Computed values

harmonic transition-state theory on RPBE//rev-vdW-DF2 gives HBr* → Br* + H* on N-precovered Mo(110) (8.0 N/nm²) (simulation cell of 1.12 nm² in the surface plane) (remark: the layer rearranges into a higher form than its reference, and a lower one may exist; the barrier may be far too high, as the top wasn't joined to the reactant; no saddle, as the path falls straight to the products) a 300 °C reverse rate constant per site at unit coverages, log10(k/s⁻¹) of 2.1.